| crystal | space group | theory | bulk modulus [GPa] |
|---|---|---|---|
| Ir₂CaO₄ | Fd3̄m, #227 | r2SCAN meta-GGA | 177 |
| Ba₂Sr₃O₉ | C2, #5 | r2SCAN meta-GGA | 74 |